Calculated properties

chromium–gold neutral-atom pair in isolation, lowest electronic state found, relative to the separate atoms | scalar-relativistic PBE0 (remark: not checked against measurements) | pair potential V(r) at r = 0.3 Å: 10466.4 eV | pair potential V(r) at r = 0.35 Å: 6965.2 eV | pair potential V(r) at r = 0.4 Å: 4739.4 eV | pair potential V(r) at r = 0.45 Å: 3327.3 eV | pair potential V(r) at r = 0.5 Å: 2404.2 eV | pair potential V(r) at r = 0.6 Å: 1319.1 eV
calcium–cesium neutral-atom pair in isolation, lowest electronic state found, relative to the separate atoms | scalar-relativistic LDA (remark: not checked against measurements) | pair potential V(r) at r = 0.25 Å: 11113.2 eV | pair potential V(r) at r = 0.3 Å: 7174.8 eV | pair potential V(r) at r = 0.35 Å: 4845.7 eV | pair potential V(r) at r = 0.4 Å: 3412.3 eV | pair potential V(r) at r = 0.45 Å: 2487.1 eV | pair potential V(r) at r = 0.5 Å: 1853.8 eV
iron–arsenic neutral-atom pair in isolation, lowest electronic state found, relative to the separate atoms | scalar-relativistic ωB97M-V (remark: not checked against measurements) | pair potential V(r) at r = 1.2 Å: 38.84 eV | pair potential V(r) at r = 1.3 Å: 23.96 eV | pair potential V(r) at r = 1.4 Å: 14.32 eV | pair potential V(r) at r = 1.5 Å: 8.253 eV | pair potential V(r) at r = 1.6 Å: 4.437 eV | pair potential V(r) at r = 1.8 Å: 0.524 eV
hydrogen–bismuth neutral-atom pair in isolation, lowest electronic state found, relative to the separate atoms | scalar-relativistic PBE0 (remark: not checked against measurements) | pair potential V(r) at r = 0.3 Å: 568.5 eV | pair potential V(r) at r = 0.35 Å: 395.2 eV | pair potential V(r) at r = 0.4 Å: 281.6 eV | pair potential V(r) at r = 0.45 Å: 204.6 eV
sodium–argon neutral-atom pair in isolation, lowest electronic state found, relative to the separate atoms | scalar-relativistic CCSD(T) (remark: not checked against measurements) | pair potential V(r) at r = 0.4 Å: 964.2 eV | pair potential V(r) at r = 0.45 Å: 732.2 eV | pair potential V(r) at r = 0.5 Å: 544.9 eV | pair potential V(r) at r = 0.6 Å: 306.8 eV | pair potential V(r) at r = 0.7 Å: 184.1 eV | pair potential V(r) at r = 0.8 Å: 118.0 eV
an isolated pair of neutral Be and Au atoms, lowest electronic state found, relative to the separate atoms | scalar-relativistic r²SCAN (remark: not checked against measurements) | pair potential V(r) at r = 0.45 Å: 701.3 eV | pair potential V(r) at r = 0.5 Å: 514.9 eV | pair potential V(r) at r = 0.6 Å: 294.2 eV | pair potential V(r) at r = 0.7 Å: 176.6 eV | pair potential V(r) at r = 0.8 Å: 108.3 eV | pair potential V(r) at r = 0.9 Å: 65.90 eV
an isolated pair of neutral Cr and Cu atoms, lowest electronic state found, relative to the separate atoms | scalar-relativistic MP2 (remark: not checked against measurements) | pair potential V(r) at r = 0.6 Å: 597.0 eV | pair potential V(r) at r = 0.7 Å: 334.6 eV | pair potential V(r) at r = 0.8 Å: 198.9 eV | pair potential V(r) at r = 0.9 Å: 121.5 eV | pair potential V(r) at r = 1.2 Å: 29.06 eV | pair potential V(r) at r = 1.3 Å: 18.56 eV
boron–titanium neutral-atom pair in isolation, lowest electronic state found, relative to the separate atoms | scalar-relativistic CCSD(T) (remark: not checked against measurements) | pair potential V(r) at r = 0.8 Å: 57.60 eV | pair potential V(r) at r = 0.9 Å: 33.01 eV | pair potential V(r) at r = 1.1 Å: 11.13 eV | pair potential V(r) at r = 1.2 Å: 6.244 eV | pair potential V(r) at r = 1.3 Å: 3.232 eV | pair potential V(r) at r = 1.4 Å: 1.348 eV
aluminum–silver neutral-atom pair in isolation, lowest electronic state found, relative to the separate atoms | scalar-relativistic LDA (remark: not checked against measurements) | pair potential V(r) at r = 1.1 Å: 61.03 eV | pair potential V(r) at r = 1.2 Å: 37.99 eV | pair potential V(r) at r = 1.3 Å: 23.58 eV | pair potential V(r) at r = 1.4 Å: 14.37 eV | pair potential V(r) at r = 1.5 Å: 8.403 eV | pair potential V(r) at r = 1.6 Å: 4.467 eV
lithium–beryllium neutral-atom pair in isolation, lowest electronic state found, relative to the separate atoms | scalar-relativistic ωB97M-V (remark: not checked against measurements) | pair potential V(r) at r = 1.2 Å: 5.800 eV | pair potential V(r) at r = 1.3 Å: 4.422 eV | pair potential V(r) at r = 1.4 Å: 3.299 eV | pair potential V(r) at r = 1.5 Å: 2.410 eV | pair potential V(r) at r = 1.6 Å: 1.727 eV | pair potential V(r) at r = 1.8 Å: 0.853 eV
technetium–cesium neutral-atom pair in isolation, lowest electronic state found, relative to the separate atoms | scalar-relativistic CCSD(T) (remark: not checked against measurements) | pair potential V(r) at r = 0.35 Å: 8876.1 eV | pair potential V(r) at r = 0.4 Å: 6128.3 eV | pair potential V(r) at r = 0.45 Å: 4426.2 eV | pair potential V(r) at r = 0.5 Å: 3291.2 eV | pair potential V(r) at r = 0.6 Å: 1881.3 eV | pair potential V(r) at r = 0.7 Å: 1091.0 eV
zinc–selenium neutral-atom pair in isolation, lowest electronic state found, relative to the separate atoms | scalar-relativistic MP2 (remark: not checked against measurements) | pair potential V(r) at r = 0.8 Å: 298.6 eV | pair potential V(r) at r = 0.9 Å: 171.6 eV | pair potential V(r) at r = 1 Å: 102.4 eV | pair potential V(r) at r = 1.1 Å: 62.89 eV | pair potential V(r) at r = 1.2 Å: 39.15 eV | pair potential V(r) at r = 1.3 Å: 24.29 eV